Simulation summary

Task: estimate the r2SCAN result for a (10-10)-oriented surface of ScInF6 (space group R-3) (4.9 Å thick layer) (remark: doubtful: the cells may differ in a second way, such as a distortion that only some of them made, so their differences needn't come from the stated change).
Answer: electron affinity 4.66 eV

Q: What does PBEsol give for a (100)-oriented surface of BaZrGe2 (space group Pmn21) (7.8 Å thick layer)?
A: The density of states within about 0.2 eV of the Fermi energy is 0.484 states/eV per atom.

Task: estimate the PBE result for a (10-10)-oriented surface of Mg2Zn (space group P-62m) (13.9 Å thick layer).
Answer: density of states within about 0.2 eV of the Fermi energy 0.391 states/eV per atom

Q: What does PBE+D3(BJ) give for Ga2AuBi3 (space group P6/mmm) (remark: doubtful: it includes the strain energy of another functional's geometry)?
A: The ΔEf is 0.07 eV/atom.